{"formula": "a-InGaZnO4 obtained at a quenching rate of 270 K ps⁻¹", "case": "nearest metal to an H on metal at an O vacancy holding one H (charge -1; with two electrons trapped on metals)", "xc": "LAK on r2SCAN geometries", "remark": "such values missed their lab check; a learned potential made the glass; most sites may ionize in a larger cell; most sites include a lasting rearrangement of the glass; most sites are probably less stable than at charge +1", "⁶⁷Zn nuclear quadrupole coupling constant C_Q (mean absolute value, 9 sites with Zn in that position) [MHz]": 28.4, "smallest magnitude of C_Q = e²qQ/h for ⁶⁷Zn among 9 sites where the species is Zn [MHz]": 16.8, "⁶⁷Zn C_Q magnitude (max of 9 Zn sites) [MHz]": 54.1, "1σ width of the distribution of zinc-67 quadrupolar coupling (C_Q) magnitudes over 9 Zn sites [MHz]": 13.2}